DFT results

r2SCAN+rVV10 gives a single cobalt adatom on Mo(110) whose surface layer is a quarter Pb (remark: the adatom is metastable, as it's lower once it enters or rearranges the surface; the added element's arrangement is assumed) a shortest interatomic distance to Mo at the equilibrium adsorption site (lowest in energy) of 2.48 Å, a vertical distance above the outermost atom of the clean surface, at the minimum-energy site of 0.96 Å, a q_Bader at the most stable adsorption site of -0.19 e and an unsigned Hirshfeld spin moment of the adatom in its ground-state adsorption site of 1.94 μ_B.